Calculated properties

At the DFT (PBEsol) level, the (001) surface of PdIn4 in P4/nbm (17.4 Å film) shows a work function of 3.80 eV.

According to r2SCAN+rVV10, CrGeO₄(110) in I4₁md (thickness t = 8.8 Å) has a work function of 7.08 eV.

At the WC level, a (100) film of NiPt₂W (thickness ≈ 10 Å, indexed as {110} in the underlying tetragonal cell, Pd substituted for the outermost Ni) shows a work function of 5.17 eV.

At the v2-sregTM level, C₂Hf₃O(100) in C2/m (thickness t = 4.9 Å) shows a work function of 3.13 eV.

At the hybrid DFT (HSE06) level, the (10-11) surface of Nb3N2 in R-3c (6.5 Å film) shows a work function of 3.18 eV.

At the DFT (PBEsol) level, a neutral vacancy on the S sublattice (v_S) (next to 2 Mo and 1 V) in a sheet of MoNbS₆V (27 atoms per supercell) shows a work function of 5.74 eV.

According to hybrid DFT (HSE06), NV₃Zn₂(001) in P4₁32 (thickness t = 6.5 Å) (remark: doubtful: the k-mesh, or the interpolation on it, may be too coarse) has a work function of 3.98 eV.

At the optPBE-vdW level, AgIn₅La₆(100) in Cmmm (thickness t = 8.2 Å) shows a work function of 3.51 eV.

According to DFT (LDA), the (010) surface of FeIr5 in Cm (8.1 Å film) has a work function of 4.72 eV.

At the WC level, N₃NbZr₃(110) in Cmcm (thickness t = 12.6 Å) shows a work function of 3.22 eV.

At the BEEF-vdW level, IrMg₄Rh₃(10-10) in R-3m (thickness t = 6.3 Å) shows a work function of 4.35 eV.

At the vdW-DF-cx level, a (001) film of CuNi (approximately 8 Å in thickness, {10-11}-oriented in the parent hexagonal frame, platinum in place of the outermost copper) (remark: doubtful: the cells may differ in a second way, such as a distortion that only some of them made, so their differences needn't come from the stated change) shows a work function of 5.47 eV.

At the HSEsol level, Al₇NiTi₄(001) in Immm (thickness t = 18.0 Å) shows a work function of 4.34 eV.

At the rVV10 level, a sheet of Ta3WSe8 in Cm (1 layer) shows a work function of 5.40 eV.

At the optPBE-vdW level, a (100) film of Ag₃Au₄Pd (thickness ≈ 10 Å, indexed as {110} in the underlying tetragonal cell, Cd substituted for the outermost Ag) shows a work function of 4.76 eV.

According to DFT (PBEsol), the (111) surface of L12 TiIr3 in Pm-3m (4.4 Å film) has a work function of 4.86 eV.

According to hybrid DFT (HSE06), the (001) surface of PdNi4Cu4 in I4/mmm (5.3 Å film) has a work function of 4.31 eV.

At the DFT (r2SCAN) level, Ag₄Ca₅Zn(101) in P4/mmm (thickness t = 14.3 Å) shows a work function of 3.22 eV.

At the WC level, AlGe₂V₈(110) in C2/m (thickness t = 7.9 Å) shows a work function of 3.57 eV.

According to hybrid DFT (HSE06), HfInNb(110) in I4mm (thickness t = 12.5 Å) has a work function of 4.54 eV.

According to HISS, the (110) surface of Ti2MnIn in P4/mmm (4.3 Å film) has a work function of 4.50 eV.

At the hybrid DFT (HSE06) level, MgNi₂Zr(110) in Fm-3m (thickness t = 4.4 Å) shows a work function of 3.61 eV.

According to DFT (r2SCAN), Mo₆Ta(0001) in R-3m (thickness t = 6.4 Å) has a work function of 3.87 eV.

According to DFT (r2SCAN), tantalum(II) oxide(110) in Pm-3m (thickness t = 9.9 Å) has a work function of 3.37 eV.